{"formula": "YMo2Si2C", "sg": "P4/mmm", "case": "neutral Y interstitial, 48-atom cell, from the pure elements", "xc": "SevenNet-0 (machine-learned potential)", "defect formation enthalpy ΔHf [eV]": 2.78}
{"formula": "ordered In0.875Ga0.125P0.375As0.625", "sg": "P1", "case": "neutral P antisite on the As site (site 4 of 5), pure-element reservoirs, 32-atom supercell", "xc": "r2SCAN+SOC", "remark": "doubtful: it includes the strain energy of another functional's geometry", "defect formation enthalpy ΔHf [eV]": 0.03}
{"formula": "CaAuBi", "sg": "Cmc21", "case": "neutral Au vacancy defect, pure-element reservoirs, 24-atom supercell", "xc": "r²SCAN", "defect formation enthalpy ΔHf [eV]": 0.36}
{"formula": "MgY3Cu8", "sg": "Cm", "case": "neutral Cu vacancy defect (site 4 of 4), pure-element reservoirs, 36-atom supercell", "xc": "r²SCAN", "defect formation enthalpy ΔHf [eV]": 1.25}
{"formula": "Sr3LaPt8", "sg": "Cm", "case": "neutral Pt vacancy defect (site 1 of 4), pure-element reservoirs, 36-atom supercell", "xc": "GGA-PBEsol", "defect formation enthalpy ΔHf [eV]": 2.28}
{"formula": "BaMg6Zn4", "sg": "P-6m2", "case": "neutral Zn vacancy defect (8-fold site), pure-element reservoirs, 33-atom supercell", "xc": "PET-OMAD-S (machine-learned potential)", "defect formation enthalpy ΔHf [eV]": 0.91}
{"formula": "Cd3S2Se", "sg": "Immm", "case": "neutral Cd vacancy defect (site 2 of 2), pure-element reservoirs, 30-atom supercell", "xc": "HSE", "remark": "doubtful: it includes the strain energy of another functional's geometry", "defect formation enthalpy ΔHf [eV]": 3.44}
{"formula": "Hf3TiSe8", "case": "neutral Hf vacancy (site 2 of 2) in a sheet, 36-atom cell, from the pure elements", "xc": "GGA-PBEsol", "defect formation enthalpy ΔHf [eV]": 7.08}
{"formula": "HfTa3C4", "sg": "Cmmm", "case": "neutral Ta vacancy defect (site 1 of 2), pure-element reservoirs, 32-atom supercell", "xc": "GGA-PBEsol", "defect formation enthalpy ΔHf [eV]": 5.11}
{"formula": "MgRh6SiAs3", "sg": "P-6m2", "case": "neutral As vacancy defect, pure-element reservoirs, 33-atom supercell", "xc": "PET-MAD-S 1.6 (machine-learned potential)", "defect formation enthalpy ΔHf [eV]": 2.66}
{"formula": "RuCo2Al3", "sg": "P4/mmm", "case": "neutral Co vacancy, 24-atom cell, from the pure elements", "xc": "GGA-PBEsol", "defect formation enthalpy ΔHf [eV]": 1.47}
{"formula": "MgIrZn", "sg": "C2/m", "case": "neutral Mg antisite on the Zn site, pure-element reservoirs, 36-atom supercell", "xc": "HSE", "remark": "doubtful: it includes the strain energy of another functional's geometry", "defect formation enthalpy ΔHf [eV]": 0.43}
{"formula": "Cs2TaOCl5", "sg": "I4mm", "case": "neutral Cs vacancy defect, pure-element reservoirs, 36-atom supercell", "xc": "WC", "remark": "doubtful: it includes the strain energy of another functional's geometry", "defect formation enthalpy ΔHf [eV]": 5.80}
{"formula": "Nb13W3", "sg": "Amm2", "case": "neutral Nb vacancy defect (site 7 of 7), 32-atom supercell, Nb-rich conditions", "xc": "PET-OMAD-S (machine-learned potential)", "defect formation enthalpy ΔHf [eV]": 2.78}
{"formula": "La4Cu3S4O4", "sg": "Fmm2", "case": "neutral interstitial La, pure-element reservoirs, 30-atom supercell", "xc": "GGA-PBEsol", "remark": "doubtful: it relaxed to a cell whose proportions differ from the given one's by over 8%", "defect formation enthalpy ΔHf [eV]": -0.68}
{"formula": "K2SnSe3", "sg": "P-1", "case": "neutral interstitial Se, pure-element reservoirs, 36-atom supercell", "xc": "DFT-LDA", "remark": "doubtful: it includes the strain energy of another functional's geometry", "defect formation enthalpy ΔHf [eV]": 0.32}
{"formula": "ordered YSc0.5Ga0.5N2", "sg": "C2/m", "case": "neutral Y antisite on the Sc site, pure-element reservoirs, 32-atom supercell", "xc": "r²SCAN", "defect formation enthalpy ΔHf [eV]": 0.68}
{"formula": "IrB3", "sg": "P-6m2", "case": "neutral Ir vacancy defect, 72-atom supercell, Ir-rich conditions", "xc": "r²SCAN", "remark": "doubtful", "defect formation enthalpy ΔHf [eV]": 0.04}
{"formula": "Sr2CaMoN4", "sg": "Pmn21", "case": "neutral Ca vacancy defect, pure-element reservoirs, 32-atom supercell", "xc": "r2SCAN+rVV10", "remark": "doubtful: it includes the strain energy of another functional's geometry", "defect formation enthalpy ΔHf [eV]": 6.18}
{"formula": "Ca2RhAl3", "sg": "R-3m", "case": "neutral Rh vacancy defect, pure-element reservoirs, 24-atom supercell", "xc": "PET-OMat-S (machine-learned potential)", "defect formation enthalpy ΔHf [eV]": 2.28}
{"formula": "PtNi6AgAl8", "sg": "Cmmm", "case": "neutral Ni vacancy defect (site 2 of 3), pure-element reservoirs, 32-atom supercell", "xc": "MACE-MPA-0 (machine-learned potential)", "defect formation enthalpy ΔHf [eV]": 1.22}
{"formula": "BaAg2GeSSe3", "sg": "P1", "case": "neutral Se vacancy defect (site 1 of 3), pure-element reservoirs, 32-atom supercell", "xc": "r2SCAN+rVV10", "remark": "doubtful: it includes the strain energy of another functional's geometry", "defect formation enthalpy ΔHf [eV]": 2.04}
{"formula": "YRu2GeC", "sg": "Cmcm", "case": "neutral interstitial C, pure-element reservoirs, 30-atom supercell", "xc": "MS-PBEl", "remark": "doubtful: it includes the strain energy of another functional's geometry", "defect formation enthalpy ΔHf [eV]": 1.79}
{"formula": "Pd3NiSe4", "sg": "P42/m", "case": "neutral Ni interstitial, 32-atom cell, from the pure elements", "xc": "SevenNet-l3i5 (machine-learned potential)", "defect formation enthalpy ΔHf [eV]": 0.66}
{"formula": "ordered Sc2Cd0.5Zn0.5O4", "sg": "F-43m", "case": "neutral Cd antisite on the Sc site, pure-element reservoirs, 28-atom supercell", "xc": "HSE", "remark": "doubtful: it includes the strain energy of another functional's geometry", "defect formation enthalpy ΔHf [eV]": 9.05}
{"formula": "CrGe2F6", "sg": "P-1", "case": "neutral F vacancy (site 2 of 3), 36-atom cell, from the pure elements", "xc": "DFT-LDA", "remark": "doubtful: it includes the strain energy of another functional's geometry", "defect formation enthalpy ΔHf [eV]": 4.73}
{"formula": "VW4CN4", "sg": "P3m1", "case": "neutral W vacancy defect (site 4 of 4), pure-element reservoirs, 40-atom supercell", "xc": "HSE", "remark": "doubtful: it includes the strain energy of another functional's geometry", "defect formation enthalpy ΔHf [eV]": -1.39}
{"formula": "VSe2", "case": "neutral V vacancy in a sheet, 36-atom cell, V-rich", "xc": "r²SCAN", "remark": "doubtful: it includes the strain energy of another functional's geometry", "defect formation enthalpy ΔHf [eV]": 5.54}
{"formula": "ordered ZnS0.125Se0.125Te0.75", "sg": "Pmm2", "case": "neutral Te antisite on the Zn site (next to 1 S, 1 Se and 2 Te), pure-element reservoirs, 32-atom supercell", "xc": "GGA-PBEsol", "defect formation enthalpy ΔHf [eV]": 2.70}
{"formula": "Mg4La5Al", "sg": "P4/mmm", "case": "neutral Mg antisite on the Al site, pure-element reservoirs, 40-atom supercell", "xc": "DFT-LDA", "remark": "doubtful: it includes the strain energy of another functional's geometry", "defect formation enthalpy ΔHf [eV]": 0.33}
{"formula": "TlTaF6", "sg": "R-3", "case": "neutral H interstitial, 32-atom cell, from the pure elements", "xc": "N12", "remark": "doubtful: it includes the strain energy of another functional's geometry", "defect formation enthalpy ΔHf [eV]": 2.30}
{"formula": "CuInW2O8", "sg": "P2", "case": "neutral W vacancy defect (site 2 of 2), pure-element reservoirs, 24-atom supercell", "xc": "r²SCAN", "defect formation enthalpy ΔHf [eV]": 12.71}